{"formula": "tetragonal perovskite BTO", "case": "under uniaxial strain of +0.8% in the [001] direction", "xc": "PBE", "energy relative to the unstrained cell [meV/atom]": 0.062, "uniaxial stress, positive in tension [GPa]": 0.383}
{"formula": "hexagonal AlInAg2O4", "sg": "P-6m2", "xc": "PBE", "formation energy [eV/atom]": -1.41}
{"formula": "cubic PtCo", "sg": "Pm-3m", "xc": "r²SCAN+rVV10", "remark": "doubtful", "mean Fermi velocity [10⁵ m/s]": 4.446}
{"formula": "hexagonal TiTaN2", "sg": "P-6", "xc": "r²SCAN", "density of states within about 0.4 eV of the Fermi level [states/eV per atom]": 0.337}
{"formula": "tetragonal lanthanum niobate (LaNbO4)", "sg": "P-4m2", "xc": "MACE-MPA-0 (machine-learned potential)", "formation energy [eV/atom]": -2.93}
{"formula": "In2GaAl2P5", "sg": "Cm", "case": "-3% biaxial strain in the (010) plane", "xc": "HSE06@PBE", "computed smallest direct gap [eV]": 2.348}
{"formula": "rhombohedral Co3IrSi4", "sg": "R3", "case": "(0001) biaxial strain, ε = -2%", "xc": "PBE", "lattice constant a [Å]": 6.276, "lattice constant c [Å]": 7.995, "density [g/cm³]": 8.793, "mean distance to the nearest neighbour [Å]": 2.334, "shortest distance from Si to its first shell of neighbours [Å]": 2.325, "longest distance from Si to its first shell of neighbours [Å]": 2.908}
{"formula": "orthorhombic NbWSiGe", "sg": "Pmm2", "xc": "PBEsol", "formation energy [eV/atom]": -0.17}
{"formula": "SnTi2ZrS8", "case": "sheet, in-plane ε_xx = ε_yy = +4%", "xc": "MS2", "ionization potential [eV]": 6.75}
{"formula": "trigonal WNb2CN2", "sg": "P3m1", "xc": "PBEsol", "resistivity times mean free path, ρλ (along c) [10⁻¹⁶ Ω m²]": 91.76}
{"formula": "orthorhombic MnB12CAs", "sg": "Ima2", "xc": "PBE", "magnetic moment [μB/atom]": 0.27}
{"formula": "tetragonal InSc3N4", "sg": "I4/mmm", "xc": "PET-MAD-S 1.6 (machine-learned potential)", "volume [Å³/atom]": 11.7}